Calculated properties

triclinic C<sub>22</sub>H<sub>24</sub>N<sub>4</sub>NiO<sub>8</sub> (No. 2) / r2SCAN+rVV10 / energy of formation -0.4 eV per atom
trigonal Ta<sub>2</sub>NbTe<sub>2</sub>S<sub>4</sub> (No. 156) / r2SCAN+rVV10 / energy of formation -0.9 eV per atom